First-principles data

crystal & case & method & remark & ¹⁷O quadrupolar coupling constant C_Q [MHz] & EFG asymmetry parameter η \\
\hline
amorphous InGaZnO4 of low density (5.53 g/cm³) & O atom (bonded to 2 Ga and 1 Zn at 1.88 to 1.97 Å), defect-free, quenched sample 4 & r2SCAN & such values missed their lab check; a learned potential made the glass & 5.36 & 0.80 \\